LiH<sub>4</sub>IO<sub>6</sub>·H<sub>2</sub>O (P-1) by r²SCAN+rVV10 → electrons per atom (filled shells, H 1s) 0.3, band centre from the valence band top (filled shells, H 1s) -6.33 eV, electrons per atom (filled shells, I 5p) 1.5, band centre from the valence band top (filled shells, I 5p) -6.53 eV, electrons per atom (filled shells, O 2p) 5.0, band centre from the valence band top (filled shells, O 2p) -2.59 eV